the gas-phase ion-pair formation e⁻ + Ga(SiH3)3 → Ga(SiH3)2⁺ + SiH3⁻ + e⁻ | r2SCAN-D4//ωB97X-D3(BJ) (remark: not checked against measurements) | minimum energy thermochemically required for the reaction at 0 K: 7.75 eV